crystal, space group, system, method, remark, vertical emission energy if radiative (electron capture at charge 0) [eV]
monoclinic HfO2, P21/c, "Sr on Hf's site, net spin 0 μB at charge 0 and 1 μB at charge -1, in a metastable form at charge -1", DD-r2SCAN, one charge is never the lowest (negative U); such values missed their lab check, 0.31